Computed values

Crystal; Space group; System; Method; Calculated band gap [eV]; observed
zinc-blende GaAs; F-43m; -; GW (G₀W₀@PBE); 1.58; band gap 1.35 eV (cubic)
tetragonal rubidium lead iodide RbPb2I5; I4/mcm; at 4 GPa; PBEsol+D3; 1.62; -